Compound & Case & Theory & Remark & Outward translational energy of desorbed HF (estimated, 1.415 eV recoil) [eV] \\
\hline
initially clean Ge(100)-p(2×2) (asymmetric dimers) with 6.3 HF/nm² added & recoil ejection of HF from the surface, HF kicked as a whole along the outward surface normal, no covalent bonds to the surface, F outermost, 1.28 nm² cell, 0 K & r2SCAN molecular dynamics & not checked against measurements; may be off, as the trajectory didn't conserve energy well & 0.14 \\